Computed values

SiC (polytype 3C, space group F-43m, dopant Mg, Si-site dopant occupancy 3.12%, concentration 1.5×10²¹ cm⁻³), ordered array of charge-neutral dopants, undoped r2SCAN cell parameters, dopant point group -43m / r²SCAN (remark: not checked against measurements) / average first-shell distance around magnesium 2.097 angstrom / Mg displacement from the substitutional site 0.00 angstrom / supercell magnetic moment per dopant atom 2 Bohr magnetons / average first-nearest-neighbor (1NN) distance at the host site prior to substitution 1.887 angstrom
cubic BN (F-43m) with Mg on 1.56% of the B sites (1.3×10²¹ cm⁻³), periodic array of neutral dopants, at the undoped r2SCAN lattice, site symmetry -43m / r²SCAN (remark: not checked against measurements) / average first-shell distance around magnesium 1.822 angstrom / Mg displacement from the substitutional site 0.00 angstrom / supercell magnetic moment per dopant atom 0.97 Bohr magnetons / average first-nearest-neighbor (1NN) distance at the host site prior to substitution 1.563 angstrom